DFT results

According to r2SCAN+rVV10, triclinic C$_{25}$H$_{25}$BrO$_5$ (P1) has a Br 4p orbital occupancy per atom of 5.0 and a Br 4p-band center vs. VBM (occupied states) of -2.01 eV.